Computed values

surface-bound NH$_3$ on the (10$\bar{1}$5) facet of ruthenium (surface cell area 1.35 nm²) was studied in rev-vdW-DF2 (remark: the program warned about an electronic state), where its average chemisorption or physisorption energy per adsorbate at 7.4 per nm², negative if bound equals -0.80 eV.
Within PBEsol on r2SCAN+rVV10 geometries, a shorted capacitor of wurtzite AlN (0001) between Pt(111) electrodes (16 cation planes thick, fcc Pt strained to fit the film, abrupt single-domain model) (remark: not checked against measurements; an electrode reconstructed) is found to have an electric field in the film perpendicular to the interfaces (positive in the polarisation direction) of 0.0 MV/cm.